La3O7Ta (C222_1) / PBEsol / cell volume per atom 14.9 Å³ per atom
As4SbSc5 (Immm) / r2SCAN (remark: without LO-TO splitting) / highest optical phonon frequency at Γ 289 cm-1
CsLi2P (Pmmn) / PBEsol / ρ 3.048 g/cc / ⟨dNN⟩ 2.750 angstrom / a 4.339 angstrom / lattice parameter b 6.802 angstrom / lattice parameter c 6.563 angstrom / mean bond length between the P site and its 6 nearest neighbours 2.528 angstrom
HfTi3Ru2Pt2Sb4 (C2) / PBEsol (remark: doubtful) / one-third of the trace of the high-frequency dielectric tensor 19.09 / orientationally averaged refractive index in the long-wavelength limit 4.370